Crystal & Space group & Case & Method & Remark & Result \\
\hline
Hf0.5Zr0.5O2/SiO2 bilayer on (001) silicon & - & O atom (bonded to 1 Si at 1.59 Å and 1 Zr at 1.98 Å with an angle of 170°; 2.4 Å from the defect's centre; 0.1 Å into the amorphous SiO2 from the SiO2/Hf0.5Zr0.5O2 interface nearest the channel's lower face) at interstitial H (charge -1; 1.6 Å into the amorphous Hf0.5Zr0.5O2 from the SiO2/Hf0.5Zr0.5O2 interface nearest the channel's lower face) in a stack & PBEsol ΔSCF on HSE06 geometries & atoms' shifts narrowly missed their lab check; one small model of the interface; includes a wider rearrangement of the stack & EB(O 1s) − mean EB(O 1s, interior of defect-free a-SiO2 on the upper channel face) -1.34 eV; initial-state term of the O 1s binding-energy shift relative to the average line in the amorphous SiO2 on the channel's top face without the defect -0.56 eV; final-state (core-hole screening) term of the O 1s binding-energy shift relative to the average line in the amorphous SiO2 on the channel's top face without the defect -0.78 eV \\
a-HfO2 on monolayer MoS2 & - & O atom (bonded to 1 H at 0.96 Å and 2 Hf at 2.10 to 2.16 Å; bonded to the added H; 1.1 Å into the amorphous HfO2 from the interface) at Cl on S's site with added H (charge 0; spin moment 2 μB; 0.5 Å into the monolayer MoS2 from the interface) in a stack & PBEsol ΔSCF on HSE06+D3(BJ) geometries & atoms' shifts narrowly missed their lab check; one small model of the interface; the mean of any spin-split line & O 1s core-electron binding energy shift (ΔCEBE), zeroed at the interior average of the amorphous HfO2 film without the defect 1.47 eV \\
Cl-terminated Si(111) (one Cl per top-layer Si atom) & - & O atom (bonded to 2 Si of the surface) of reacted H2O2 (split into H2O (with no bond to the surface) and O (on Si)), coverage = 0.87/nm2 & r2SCAN ΔSCF on r2SCAN+rVV10 geometries & not checked against measurements; other products may be lower & ΔEB(O 1s) relative to gas-phase H2O2 (O bonded to H and O) -4.11 eV; initial-state O 1s core-level shift vs. O bonded to H and O in gas-phase H2O2 -0.58 eV; final-state (screening) part of the O 1s shift relative to O bonded to H and O in gaseous H2O2 -3.53 eV \\
bare hexagonal La2O3(0001) & - & surface O atom (bonded to O and 4 La; 2.1 Å below the adsorbate-free surface's top heavy atom) beside reacted SF6 (split into F4S (on La) and 2 × F (on La)), coverage 0.83 per nm² & r2SCAN ΔSCF on r2SCAN+rVV10 geometries & its lab check passed, but had no case like this; the substrate's O line converged slowly; other products may be lower; a little less sure, as it converged slowly & O 1s CLS relative to the substrate component 3.03 eV; final-state contribution to the O 1s core-level shift relative to the substrate peak 0.35 eV \\
amorphous 1:4:1 indium-gallium-zinc oxide & - & O atom (neighbours Ga at 1.79 Å (which has 4 O), Ga at 1.95 Å (5 O), Zn at 1.97 Å (4 O)), quenched sample no. 6, free of defects & HSE06 ΔSCF on r2SCAN geometries & not checked against measurements; a learned potential made the glass & ΔBE(O 1s) relative to the O mean in the defect-free film -0.32 eV \\
OH-covered β-Ga2O3(010) (terminal hydroxyl density 5.8 nm⁻², bridging hydroxyl density 5.8 nm⁻²) & - & O atom (in C4H10GaO3; bonded to H and O; donating an H bond to O) of the adsorbed product of the step O-GaEt2* + O3 → O-GaEt(CH2CH2-OOOH)* (earlier: GaEt3 binds at O-H and loses Et as C2H6), coverage = 0.73/nm2 & r2SCAN ΔSCF on r2SCAN+rVV10 geometries & not checked against measurements; the product may have lower forms; less sure, as electrons probably drifted into a level that the hole pulls down & O 1s binding energy minus that of O bonded to O in gaseous O3 -3.36 eV; screening contribution to the O 1s binding energy shift vs. O bonded to O in gaseous O3 -1.77 eV \\
non-crystalline Ga-Zn oxide of metal composition Ga:Zn = 1:1 & - & O atom (neighbours Ga at 1.94 Å (which has 4 O), Zn at 2.01 Å (4 O), Zn at 2.04 Å (4 O), Ga at 2.14 Å (4 O); 2.61 Å from the defect) at an O vacancy (charge 0; the missing O was bonded to 3 Ga; nearest metals Ga at 1.6 Å, Ga at 1.7 Å, Ga at 2.4 Å, Zn at 3.0 Å and Zn at 3.4 Å) & HSE06 ΔSCF on r2SCAN geometries & not checked against measurements; a learned potential made the glass & ΔBE(O 1s) relative to the O mean in the defect-free film 0.45 eV \\
hydroxylated bixbyite In2O3(111), with 3.4 bridging OH per nm² & - & O atom (in HO2; bonded to O, and to 2 In of the surface) of the adsorbed product of the step OH* + H2O2 → OOH* + H2O, coverage 0.56 per nm² & PBEsol ΔSCF on r2SCAN+rVV10 geometries & not checked against measurements; the product may have lower forms; less sure, as electrons probably drifted into a level that the hole pulls down & ΔEB(O 1s) relative to gas-phase H2O2 (O bonded to H and O) -4.63 eV \\
monoclinic HfO2 & P2_1/c & Zr_Hf–Ti_Hf pair, charge 0, atom: O with 1 Ti at 1.92 Å, 1 Zr at 2.09 Å and 1 Hf at 2.16 Å, 1.9 Å from the defect & HSE06 ΔSCF on r2SCAN geometries & such values missed their lab check & O 1s binding energy shift with respect to the corresponding site in the pristine bulk -0.02 eV; O 1s binding energy minus its site-averaged value in the defect-free lattice -0.28 eV \\
Al2O3 on In3GaZn2O8 (both amorphous) & - & O atom (bonded to 1 H at 0.99 Å, 1 Al at 1.94 Å and 1 In at 2.27 Å; bonded to the added H; 0.6 Å into the amorphous In3GaZn2O8 from the interface) at an In vacancy with added H (charge 0; 1.7 Å into the amorphous In3GaZn2O8 from the interface) in a stack & HSE06 ΔSCF & atoms' shifts narrowly missed their lab check; one small model of the interface & O 1s core-level shift (CLS) referenced to the same atom in the defect-free cell 1.33 eV \\
HfO2 on Al2O3 (both amorphous) & - & O atom (bonded to 3 Al at 1.76 to 1.79 Å; 4.6 Å from the defect's centre; 3.4 Å into the amorphous Al2O3 from the interface) at an O vacancy (charge 0; 5.1 Å into the amorphous Al2O3 from the interface) in a stack & HSE06 ΔSCF & atoms' shifts narrowly missed their lab check; one small model of the interface & O 1s core-electron binding energy shift (ΔCEBE), zeroed at the interior average of the amorphous Al2O3 film without the defect -0.18 eV \\
amorphous 5:1:3 indium-gallium-zinc oxide & - & O atom (of those within 4 Å) whose 1s level changes most at an O vacancy (charge 0) & LAK ΔSCF on r2SCAN geometries & not checked against measurements; a learned potential made the glass; some sites may ionize in a larger cell; some sites aren't minima in HSE06 & site-averaged O 1s CLS (21 sites, site BE minus mean O BE in the defect-free film) -0.16 eV; O 1s binding energy minus its mean over O atoms in the defect-free film, lowest of 21 sites -1.03 eV; shift in O 1s core-electron binding energy (ΔCEBE) from the O average of the film without defects, maximum of 21 sites 0.55 eV; 1-sigma scatter of the oxygen 1s core-electron binding energy shift (ΔCEBE) across 21 sites 0.36 eV; O 1s XPS binding energy shift from the oxygen average of the defect-free film, mean of the 6 sites coordinated to 2 In and 1 Ga -0.11 eV; O 1s XPS binding energy shift from the oxygen average of the defect-free film, mean of the 5 sites coordinated to 3 In and 1 Zn -0.34 eV \\
Al2O3 on InGaZn4O7 (both amorphous) & - & O atom (bonded to 1 Al at 1.88 Å, 1 Ga at 1.90 Å and 2 Zn at 2.01 to 2.06 Å; 0.2 Å into the amorphous Al2O3 from the interface) in a stack & PBEsol ΔSCF on HSE06 geometries & atoms' shifts narrowly missed their lab check; one small model of the interface & O 1s CLS vs. mean BE inside a-Al2O3 0.39 eV; ΔEB(O 1s, initial state) relative to the amorphous Al2O3 interior mean 1.17 eV; core-hole screening contribution to the O 1s shift with respect to the average line in the interior of the amorphous Al2O3 -0.78 eV \\
HfO2 on SiO2 (both amorphous) & - & O atom (bonded to 1 O at 1.44 Å and 2 Hf at 2.14 Å; 2.5 Å from the defect's centre; 1.0 Å into the amorphous HfO2 from the interface) at interstitial O (charge 0; 0.7 Å into the amorphous SiO2 from the interface) in a stack & HSE06 ΔSCF & atoms' shifts narrowly missed their lab check; one small model of the interface; includes a wider rearrangement of the stack; atoms move off their sites & O 1s core-electron binding energy shift (ΔCEBE), zeroed at the interior average of the amorphous HfO2 film without the defect 2.58 eV \\
amorphous In-Zn oxide (In:Zn = 1:3) & - & O atom (of a hydroxyl; neighbours Zn at 1.99 Å (which has 4 O), Zn at 1.99 Å (4 O), Zn at 1.99 Å (4 O); H at 1.033 Å; 1.03 Å from the defect) at interstitial H (charge +1; as a hydroxyl; nearest metals Zn at 2.4 Å, Zn at 2.4 Å, Zn at 2.5 Å, Zn at 2.5 Å and In at 3.0 Å) & r2SCAN ΔSCF & a learned potential made the glass; includes a lasting rearrangement of the glass; without the cell's charged background, about 0.2 eV higher per unit of positive charge & ΔBE(O 1s) relative to the O mean in the defect-free film 0.96 eV \\
non-crystalline In-Ga oxide of metal composition In:Ga = 2:1 & - & O atom (neighbours In at 2.00 Å (which has 5 O), In at 2.09 Å (5 O), In at 2.13 Å (6 O)), quenched sample no. 7, free of defects & LAK ΔSCF on r2SCAN geometries & not checked against measurements; a learned potential made the glass & ΔBE(O 1s) relative to the O mean in the defect-free film -0.54 eV \\